Simulation summary

cesium silver bismuth chloride double perovskite, (001)-plane biaxial strain: -0.8%; DFT (PBEsol); computed electronic band gap 1.53 eV; vs lab value: unstrained Cs2AgBiCl6 (double perovskite, Fm-3m): band gap 2.77 eV
MgCd2As2 (space group P-3m1); DFT (PBEsol); Voigt–Reuss–Hill shear modulus 22.48 GPa; polycrystalline Young's modulus (Hill) 59.94 GPa; elastic modulus C11 95.60 GPa; elastic modulus C12 54.76 GPa; elastic modulus C13 34.96 GPa; elastic modulus C33 99.56 GPa
MgZn2In2Se6 (space group P1), +2% biaxial strain in the (100) plane, other dimensions held; MACE-MPA-0 (machine-learned potential); energy relative to the unstrained structure 5.311 meV per atom; average of the two in-plane principal stresses (tension taken as positive) 1.466 GPa
orthorhombic Hf1 Pd1 (space group #51); hybrid DFT (HSE06); computed electronic band gap 0.00 eV
rhombohedral Ba1 O3 Sb1 (space group #148); BEEF-vdW; lowest zone-center optical phonon frequency (negative if imaginary) 18.78 1/cm
Zn2SnSiAs4 (space group I-42m), +0.8% biaxial strain in the (001) plane; DFT (PBEsol); lowest zone-center optical phonon frequency (negative if imaginary) 64.16 1/cm
α-PbO2-type calcium chloride; DFT (PBEsol) (remark: without LO-TO splitting); top zone-centre optical mode 253 1/cm
orthorhombic Mg1 Pd5 (space group #65), at 4.5 GPa; PET-OMat-S (machine-learned potential) (remark: without LO-TO splitting); top zone-centre optical mode 266 1/cm
rhombohedral Al3 N7 Sc4 (space group #166); DFT (r2SCAN); lowest zone-center optical phonon frequency (negative if imaginary) 109.0 1/cm; lattice thermal conductivity (κxx + κyy + κzz)/3 at 300 K 16.42 W/(m·K); in-plane (⊥ c) lattice thermal conductivity at 300 K 16.10 W/(m·K); lattice contribution to the c-axis thermal conductivity at 300 K 17.05 W/(m·K); directionally averaged lattice thermal conductivity at 300 K without isotope scattering 16.42 W/(m·K)
tetragonal Co2 Ge2 Lu1 (space group #139); hybrid DFT (HSE06); atomic volume 15.0 Å³/atom
monoclinic Al1 In1 O6 Y2 (space group #8), (100) in-plane biaxial strain of -3%, no out-of-plane cell relaxation; DFT (r2SCAN); lowest zone-center optical phonon frequency (negative if imaginary) 90.34 1/cm
Hf3TiAl2C2 (space group P3m1); DFT (PBEsol); incompressibility 142 GPa
Ti4Mo (space group I4/m); DFT (r2SCAN); lattice parameter a 7.247 angstrom; c 3.202 angstrom; volumetric mass density 5.677 g cm⁻³; avg. NN distance rNN 2.661 angstrom
tetragonal Ga2 La1 Ni2 (space group #139); DFT (LDA) (remark: doubtful: it includes the strain energy of another functional's geometry); formation energy from the elements -0.52 eV/atom
trigonal Hf1 S1 Se1 (space group #156), (0001)-plane biaxial strain: +2%; PET-OMAD-S+D3(BJ) (machine-learned potential); atomic volume 21.9 Å³/atom
tetragonal Ge1 Si2 (space group #141), uniaxial [100] strain of -1%; DFT (PBEsol); energy relative to the unstrained structure 1.023 meV per atom; σ_uniaxial (tensile > 0) -1.540 GPa
monoclinic H3 Hf3 I3 Se2 Te1 (space group #8); rVV10; orientationally averaged effective hole mass (harmonic average) 0.765 mₑ; Voigt–Reuss–Hill shear modulus 21.66 GPa; polycrystalline Young's modulus (Hill) 54.92 GPa; ω_max(Γ) of the simulation cell 1017 1/cm; ΔH_mix relative to HfTeHI (R3m) and HfSeHI (R3m) 1.810 meV per atom; ν_VRH 0.268
orthorhombic Ag3 Hf2 Ti1 Zr6 (space group #65); hybrid DFT (HSE06); atomic volume 21.1 Å³/atom
trigonal Al2 Co2 Si1 (space group #164); MACE-MPA-0 (machine-learned potential) (remark: without LO-TO splitting); top zone-centre optical mode 344 1/cm
monoclinic Ba1 F6 Te1 (space group #12); rev-vdW-DF2; formation energy from the elements -2.65 eV/atom
hexagonal Ag1 Cd1 Zr1 (space group #194); DFT (r2SCAN); room-temperature resistivity 34.5 μΩ-cm
Ruddlesden-Popper Ba2SnO4 (space group I4/mmm), +3% shear strain between [001] and [100]; DFT (PBEsol) (remark: without LO-TO splitting); top zone-centre optical mode 601 1/cm
tetragonal Ag2 Ti1 (space group #129); DFT (LDA); Voigt–Reuss–Hill shear modulus 35.69 GPa; polycrystalline Young's modulus (Hill) 98.60 GPa; elastic modulus C11 214.9 GPa; elastic modulus C12 68.27 GPa; elastic modulus C13 129.6 GPa; elastic modulus C33 162.8 GPa
rhombohedral Al2 As5 B1 Ga2 (space group #160); DFT (r2SCAN); orientationally averaged effective hole mass (harmonic average) 0.150 mₑ